DFT results

1. TiSi2 (Immm), (010) surface, 15.4 Å film: DFT-PBE density of states at the Fermi level 0.575 states/eV per atom
2. MgSn2Br6 (P-31m), (10-10) surface, 12.3 Å film: DFT-PBEsol ionization potential 5.98 eV
3. (010)-oriented Li2ScBiS4 surface (#12), 3.8 Å film: DFT-PBEsol ionization potential 5.70 eV
4. InGaAlAs3 (#156), neutral Al antisite on the Ga site, 24-atom cell, from the pure elements: DFT-PBEsol defect formation energy -0.26 eV
5. Ga2AlAs2Sb (#119): DFT-PBE volume 25.7 Å³ per atom
6. Fe2NiAl3 (#164): EAM (force field) volume 13.4 Å³ per atom
7. (100)-oriented SnSi3 surface (#10), 11.4 Å film, hydrogen-capped: DFT (LDA) (remark: doubtful: it includes the strain energy of another functional's geometry) surface energy relative to the bulk and H2 molecules 0.130 J/m²
8. Ta2O5 (Cmmm): DFT-PBEsol energy of formation -2.91 eV per atom [measured: Ta2O5 (β): formation enthalpy -489 kcal/mol (powder, 298.15 K, combustion bomb calorimetry)]